Simulation summary

r2SCAN gives MgCu$_2$As$_2$ (I4/mmm) a main component V$_{zz}$ of the EFG tensor at Mg of 0.59 ×10²¹ V/m², an EFG asymmetry (Mg) of 0.00, a magnitude of the Mg quadrupole coupling constant of 2.86 MHz, a highest nuclear quadrupole resonance frequency of magnesium of 0.858 MHz, a main component V$_{zz}$ of the EFG tensor at Cu of 0.98 ×10²¹ V/m² and an EFG asymmetry (Cu) of 0.00.

r2SCAN predicts that CaLaPdSi$_2$ (C2/m) has a main component V$_{zz}$ of the EFG tensor at Ca of -1.35 ×10²¹ V/m², an EFG asymmetry (Ca) of 0.08, a magnitude of the Ca quadrupole coupling constant of 1.33 MHz, a highest nuclear quadrupole resonance frequency of calcium of 0.285 MHz, a main component V$_{zz}$ of the EFG tensor at La of -6.97 ×10²¹ V/m² and an EFG asymmetry (La) of 0.44.

r2SCAN+U gives Tl$_4$AgNp$_3$O$_{12}$ (Im$\bar{3}$m) a main component V$_{zz}$ of the EFG tensor at Tl of 3.92 ×10²¹ V/m², an EFG asymmetry (Tl) of 0.00 and a main component V$_{zz}$ of the EFG tensor at Ag of 0.00 ×10²¹ V/m².

r2SCAN+rVV10 predicts that CaInBi (Cmcm) has a main component V$_{zz}$ of the EFG tensor at Ca of 0.72 ×10²¹ V/m², an EFG asymmetry (Ca) of 0.38, a magnitude of the Ca quadrupole coupling constant of 0.712 MHz, a highest nuclear quadrupole resonance frequency of calcium of 0.150 MHz, a main component V$_{zz}$ of the EFG tensor at In of 15.5 ×10²¹ V/m² and an EFG asymmetry (In) of 0.79.

r2SCAN+rVV10 gives C19H14NOPS (P-1) a main component V$_{zz}$ of the EFG tensor at P of 2.86 ×10²¹ V/m², an EFG asymmetry (P) of 0.61, a main component V$_{zz}$ of the EFG tensor at O of 8.14 ×10²¹ V/m², an EFG asymmetry (O) of 0.12, a magnitude of the O quadrupole coupling constant of 5.04 MHz and a highest nuclear quadrupole resonance frequency of oxygen of 1.51 MHz.

r2SCAN+rVV10 gives NiCo$_2$Se$_6$ (C2/m) a main component V$_{zz}$ of the EFG tensor at Ni of 1.44 ×10²¹ V/m², an EFG asymmetry (Ni) of 0.06, a magnitude of the Ni quadrupole coupling constant of 5.66 MHz, a highest nuclear quadrupole resonance frequency of nickel of 2.83 MHz, a main component V$_{zz}$ of the EFG tensor at Co of 3.27 ×10²¹ V/m² and an EFG asymmetry (Co) of 0.02.

r2SCAN predicts that tricopper silicide (Cu$_3$Si) (Pm$\bar{3}$n) has a main component V$_{zz}$ of the EFG tensor at Cu of -4.58 ×10²¹ V/m², an EFG asymmetry (Cu) of 0.00, a magnitude of the Cu quadrupole coupling constant of 24.4 MHz, a highest nuclear quadrupole resonance frequency of copper of 12.2 MHz and a main component V$_{zz}$ of the EFG tensor at Si of 0.00 ×10²¹ V/m².

r2SCAN+rVV10 predicts that Bi$_3$InS$_6$ (R3m) has a main component V$_{zz}$ of the EFG tensor at In of 9.95 ×10²¹ V/m², an EFG asymmetry (In) of 0.00, a magnitude of the In quadrupole coupling constant of 186 MHz and a highest nuclear quadrupole resonance frequency of indium of 31.0 MHz.

r2SCAN gives SrNiIrSi$_2$ (I$\bar{4}$m2) a main component V$_{zz}$ of the EFG tensor at Sr of -3.75 ×10²¹ V/m², an EFG asymmetry (Sr) of 0.00, a magnitude of the Sr quadrupole coupling constant of 27.7 MHz, a highest nuclear quadrupole resonance frequency of strontium of 4.61 MHz, a main component V$_{zz}$ of the EFG tensor at Ni of -2.65 ×10²¹ V/m² and an EFG asymmetry (Ni) of 0.00.

r2SCAN+U+rVV10 gives BaMnO$_2$At (Cmcm) a main component V$_{zz}$ of the EFG tensor at Ba of -7.21 ×10²¹ V/m², an EFG asymmetry (Ba) of 0.17, a magnitude of the Ba quadrupole coupling constant of 41.1 MHz, a highest nuclear quadrupole resonance frequency of barium of 20.7 MHz, a main component V$_{zz}$ of the EFG tensor at Mn of 9.97 ×10²¹ V/m² and an EFG asymmetry (Mn) of 0.22.

r2SCAN gives Co$_5$Al$_2$SiB$_2$ (P4/mbm) a main component V$_{zz}$ of the EFG tensor at B of -0.48 ×10²¹ V/m², an EFG asymmetry (B) of 0.46, a magnitude of the B quadrupole coupling constant of 0.474 MHz and a highest nuclear quadrupole resonance frequency of boron of 0.245 MHz.

r2SCAN gives Y$_2$FeNi$_3$P$_4$ (P$\bar{4}$m2) a main component V$_{zz}$ of the EFG tensor at Y of 0.61 ×10²¹ V/m², an EFG asymmetry (Y) of 0.37, a main component V$_{zz}$ of the EFG tensor at Fe of 0.23 ×10²¹ V/m² and an EFG asymmetry (Fe) of 0.62.

r2SCAN+U predicts that CuMgZnF$_6$ (P4$_2$nm) has a main component V$_{zz}$ of the EFG tensor at Cu of 31.2 ×10²¹ V/m², an EFG asymmetry (Cu) of 0.20, a magnitude of the Cu quadrupole coupling constant of 166 MHz, a highest nuclear quadrupole resonance frequency of copper of 83.5 MHz, a main component V$_{zz}$ of the EFG tensor at Mg of -1.21 ×10²¹ V/m² and an EFG asymmetry (Mg) of 0.74.

r2SCAN predicts that Pd$_3$HgH (Pm$\bar{3}$m) has a main component V$_{zz}$ of the EFG tensor at Pd of -2.31 ×10²¹ V/m², an EFG asymmetry (Pd) of 0.00, a magnitude of the Pd quadrupole coupling constant of 36.8 MHz, a highest nuclear quadrupole resonance frequency of palladium of 11.0 MHz, a main component V$_{zz}$ of the EFG tensor at Hg of 0.00 ×10²¹ V/m² and a main component V$_{zz}$ of the EFG tensor at H of 0.00 ×10²¹ V/m².

r2SCAN predicts that KNa$_2$NiO$_2$ (I4/mmm) has a main component V$_{zz}$ of the EFG tensor at K of -2.04 ×10²¹ V/m², an EFG asymmetry (K) of 0.12, a magnitude of the K quadrupole coupling constant of 2.98 MHz, a highest nuclear quadrupole resonance frequency of potassium of 1.49 MHz, a main component V$_{zz}$ of the EFG tensor at Na of 2.60 ×10²¹ V/m² and an EFG asymmetry (Na) of 0.22.

r2SCAN+rVV10 predicts that MFM-300(In) (C$_{16}$H$_8$In$_2$O$_{10}$) has a main component V$_{zz}$ of the EFG tensor at In of 7.32 ×10²¹ V/m², an EFG asymmetry (In) of 0.37, a magnitude of the In quadrupole coupling constant of 137 MHz and a highest nuclear quadrupole resonance frequency of indium of 22.5 MHz.